Simulation summary

Si4O5N2 on Si(001), Si dangling bond (backed by three Si, a centre of the Pb family) with added OH near the interface, 0.9 Å into the Si from interface 1; hybrid DFT (HSE06) (remark: one site in one model; the site was built around H, so may be tight; a lower structure may be missing; not checked against measurements); binding energy (positive if bound) relative to a free OH radical (charge 0 before and after) 3.79 eV; binding energy (positive if bound) relative to a free OH radical (Fermi level at the VBM of Si) 3.79 eV; binding energy (positive if bound) relative to a free OH radical (Fermi level at mid-gap of Si) 3.79 eV; binding energy (positive if bound) relative to a free OH radical (Fermi level at the CBM of Si) 3.74 eV
single Mo-for-Nb substitution 1.2 Å under the terminating Si plane of NbSi2(10-12); rev-vdW-DF2 (remark: this method missed its lab check on pure metals); substitution energy (Mo taken from solid Mo, Nb returned to solid Nb) 0.32 eV; segregation energy (from the like site 4.1 Å deep, negative if this site is favored) -0.03 eV
hydrogen interstitial (H_i) in amorphous Ga-Zn oxide with Ga:Zn = 2:1; hybrid DFT (HSE06) (remark: a learned potential made the glass; not checked against measurements; in r2SCAN it would probably ionise first at some sites); standard deviation over sites of the lowest single-hop barrier (charge -1, H moves among the metals) 0.29 eV
gas-phase dissociative electron attachment e⁻ + SiMe3F → SiMe2F⁻ + CH3; r²SCAN-D4//ωB97X-D3(BJ) (remark: not checked against measurements); thermochemical threshold energy at 0 K 2.79 eV
amorphous In-Ga-Zn-O (In:Ga:Zn = 3:1:1), Ga atom (neighbours O at 1.83, 1.83 and 1.92 Å; nearest metal In at 3.05 Å; 1.63 Å from the defect) with the most spin in its sphere at an O vacancy (charge +1; the missing O was bonded to 2 In, 1 Ga and 1 Zn; nearest metals Ga at 1.6 Å, In at 2.2 Å, In at 2.3 Å, Zn at 2.6 Å and Ga at 3.2 Å); DFT (r2SCAN) (remark: not checked against measurements; a learned potential made the glass; the structure isn't a minimum in HSE06; it may ionize in a larger cell; this method's Ga and In couplings were 30 to 70% too small in two measured radicals; the isotropic part lacks core polarization; this form is never the stable one in HSE06); isotropic ⁶⁹Ga hyperfine coupling 2142 MHz; principal ⁶⁹Ga hyperfine value (smallest in size) 2079 MHz; principal ⁶⁹Ga hyperfine value (middle in size) 2083 MHz; principal ⁶⁹Ga hyperfine value (largest in size) 2265 MHz
an isolated pair of neutral N and Re atoms, lowest electronic state found, spin-unrestricted; scalar-relativistic CCSD(T) (remark: unlike r2SCAN's); net number of unpaired spins (1.3 Å apart) 2; net number of unpaired spins (1.4 Å apart) 2; net number of unpaired spins (1.5 Å apart) 2
H3PO4-mediated Si–O bond scission in the SiO2 model cluster Si(OSiH3)(OH)2-OSiH3 in water, 3 additional explicit H₂O, etchant at 1 mol L⁻¹, associative reaction path; PBE0-D3(BJ)/SMD//B3LYP-D4 (remark: this method missed its lab check; in ωB97M-V/SMD it lies below a neighboring minimum, so is no barrier from that side); Gibbs energy of the first transition state relative to the separated reactants (Si-O forms and H transfer, 25 °C) 53.6 kJ/mol; Gibbs energy of the third transition state relative to the separated reactants (Si-O breaks, 25 °C) 56.4 kJ/mol
β-Si3N4(0001) with 6.0 OH and 6.0 NH per nm², reaction O-H* + Ru(cymene)(chd) → O-Ru(cymene)(chd·H)* (Ru(cymene)(chd) = (1,3-cyclohexadiene)(p-cymene)ruthenium), 1.50 nm² cell; rev-vdW-DF2//r²SCAN+rVV10 (remark: r2SCAN+rVV10 missed its lab check on barriers; a lower path may exist; the slab has a lower form); activation barrier (from the adsorbed state) 1.42 eV; transition-state energy (relative to the separated reactants) 0.71 eV
ferroelectric Pca2_1 Hf0.5Zr0.5O2(001) film sandwiched between W-terminated WN(0001) electrodes under short-circuit conditions, 8 cation layers thick, ordered alloy, NiAs-type WN strained to match the film, abrupt interfaces, single domain, polarization relative to cubic fluorite; PBEsol in Quantum ESPRESSO on r²SCAN+rVV10 geometries (remark: not checked against measurements; the electrode is strained by up to 7.2%); out-of-plane electric field in the film (negative if it opposes the polarization) -0.3 MV/cm
gas-phase dissociative electron attachment e⁻ + Ga(NHMe) → Ga⁻ + NHMe; r²SCAN-D4//ωB97X-D3(BJ) (remark: not checked against measurements; an atom's spin-orbit lowering may be too small); thermochemical threshold energy at 0 K 2.79 eV
V_O with NH added, near the amorphous SiO2/amorphous InGaZnO4 interface, 1.3 Å from interface 1 on the amorphous InGaZnO4 side; hybrid DFT (HSE06) (remark: one site in one model; the passivant doesn't stay bonded at the defect; this method missed its lab check); isotropic N-14 hyperfine coupling of the atom with the most spin (charge state +3) 30.5 MHz
SiO2/Si(001), O atom (bonded to 1 H at 0.98 Å and 1 Si at 1.60 Å with an angle of 122°; 3.2 Å from the defect's centre; 3.9 Å into the amorphous SiO2 from the interface) at a Si dangling bond (backed by three O) with added NH2 (charge 0; 2.7 Å into the amorphous SiO2 from the interface) in a stack; r²SCAN ΔSCF on HSE06 geometries (remark: atoms' shifts narrowly missed their lab check; one small model of the interface); core-level O 1s binding-energy shift (relative to the mean line inside the amorphous SiO2 without the defect) -0.58 eV